When orthorhombic CN3Nb4Ru4 (Amm2, No. 38) is calculated with PBEsol, the volume is 12 Å³ per atom. When trigonal Pt2Se5Ta2Te3 (P3m1, No. 156) is calculated with r2SCAN+rVV10 (remark: without LO-TO splitting), the highest zone-center phonon frequency is 241 cm⁻¹. When orthorhombic AlCr4Fe2Ga (Pmmn, No. 59) (biaxially strained by -1% in the (010) plane) is calculated with PBEsol, the energy relative to the unstrained cell is 3.466 meV/atom and the mean in-plane stress, positive in tension is -4.944 GPa. When 1T'-MoTe2 (at 0.5 gigapascals) is calculated with optPBE-vdW, the density of states within about 0.4 eV of the Fermi level is 0.375 states/eV per atom.